DFT results

## PbBi<sub>6</sub>O<sub>4</sub>(PO<sub>4</sub>)<sub>4</sub> in No. 2, (001)-oriented surface, against: InP
band alignment (HSE06, as a correction to r2SCAN) results
remark: about 0.9 eV less on a face of like energy
HSE06 valence band offset (hole barrier) from InP: 1.70 eV